DFT results

Crystal; Case; Method; Quadrupole coupling eQVzz/h of ⁶⁷Zn [MHz]; Net spin on the atom (in its Voronoi cell) [electrons]
B4 zinc oxide; lead-on-zinc substitution, charge +1, spin 1/2, about C3v symmetry, nucleus: Zn with 4 O at 1.95 to 2.01 Å, 3.31 Å from the atom with the most spin, mean of 3 alike; r²SCAN on HSE06 geometries; 12.2; 0.002